First-principles data

PBE gives CuPt-ordered Ga2PAs (space group R3m) a volume per atom of 22.6 Å^3/atom.